- ordered In0.5Al0.5Sb [No. 160], v_{Sb}, site 3a at 0 0 0.62: HSE (remark: further charges may be stable) ε(+1/0) − Ev 0.36 eV, Ec − ε(+1/0) 0.80 eV, ε(0/-1) − Ev 0.51 eV, Ec − ε(0/-1) 0.65 eV, ε(-1/-3) − Ev 1.10 eV, Ec − ε(-1/-3) 0.06 eV